crystal & symmetry & case & functional & result \\
\hline
VZrN$_2$ & P4/mmm, tetragonal & at the lattice parameters of ZrTiN$_2$ & PBE & mean nearest-neighbour distance 2.218 Å; mean V-site bond distance (CN = 6) 2.225 Å \\
PdSb$_4$ & Ccce, orthorhombic & - & PBEsol & atomic volume 24.9 Å^3/atom \\